Computed values

Crystal & Case & Method & Theoretical energy gap [eV] \\
\hline
In6Se5S & sheet, +2.4% biaxial strain in its plane & HSE06@PBE & 1.99 \\